1. Sc4Sb3S in Cmmm, orthorhombic: r2SCAN heat of formation -1.34 eV atom⁻¹
2. Co2NiAl3 in Cmmm: PET-OMat-S (machine-learned potential) Voigt–Reuss–Hill shear modulus 67.89 GPa, E_VRH 179.3 GPa, Voigt-Reuss-Hill Poisson ratio ν_VRH 0.321, polycrystalline longitudinal elastic wave velocity vl 6.515 km s⁻¹, polycrystalline shear wave velocity 3.349 km s⁻¹, θD from elastic constants 490.8 K
3. Ru5Nb3B2 in P4/mbm, tetragonal, Nb_Ru[0] (4-fold site), 40-site supercell: BEEF-vdW DOS within ~0.4 eV of EF 0.390 states/eV per atom
4. Mg2Cd2S3Se in Cmmm, neutral H interstitial, 32-atom cell: r2SCAN maximum change in position of a host atom 0.320 angstrom
5. Ag2Ga4As2Se3S in C2: PBEsol mean atomic volume 23.2 Å3/atom
6. CuCaAs in P31m, trigonal, Cu_As[0] (next to 3 Ca and 6 Cu), 27-atom supercell, referenced to the pure elements: r²SCAN+D4 defect formation enthalpy ΔHf 2.40 eV
7. CuTiZr2 in P4/mmm, tetragonal, (110) face, 8.7 Å thin film: r²SCAN+D3(BJ)-ATM DOS within ~0.2 eV of EF 1.202 states/eV per atom
8. HfTa2SiGe in Pmc21: PBEsol bulk elastic modulus 192 GPa